AgAuZnAl (F-43m) by r2SCAN meta-GGA => optical reflectivity R at 450 nm 66 %, optical reflectivity R at 550 nm 66 %, optical reflectivity R at 633 nm 66 %, optical reflectivity R at 650 nm 66 %
Y3IrO (Cmcm) by r2SCAN meta-GGA => optical reflectivity R at 450 nm 36 %, optical reflectivity R at 550 nm 44 %, optical reflectivity R at 633 nm 44 %, optical reflectivity R at 650 nm 44 %
Mn2Fe (I4/mmm) by r2SCAN meta-GGA => optical reflectivity R at 450 nm 54 %, optical reflectivity R at 550 nm 53 %, optical reflectivity R at 633 nm 62 %, optical reflectivity R at 650 nm 64 %
La3ScMg4 (P4/mmm) by r2SCAN meta-GGA => optical reflectivity R at 450 nm 57 %, optical reflectivity R at 550 nm 57 %, optical reflectivity R at 633 nm 64 %, optical reflectivity R at 650 nm 64 %
Sr3Ca4Au4 (Immm) by r2SCAN meta-GGA => optical reflectivity R at 450 nm 63 %, optical reflectivity R at 550 nm 70 %, optical reflectivity R at 633 nm 71 %, optical reflectivity R at 650 nm 71 %
In2AsSe (P4/mmm) by r2SCAN meta-GGA => optical reflectivity R at 450 nm 52 %, optical reflectivity R at 550 nm 41 %, optical reflectivity R at 633 nm 40 %, optical reflectivity R at 650 nm 40 %
Y3PdPtAgIn3 (P-6) by r2SCAN meta-GGA => optical reflectivity R at 450 nm 47 %, optical reflectivity R at 550 nm 53 %, optical reflectivity R at 633 nm 55 %, optical reflectivity R at 650 nm 55 %
NiRhZnAl (F-43m) by r2SCAN meta-GGA => optical reflectivity R at 450 nm 49 %, optical reflectivity R at 550 nm 53 %, optical reflectivity R at 633 nm 54 %, optical reflectivity R at 650 nm 54 %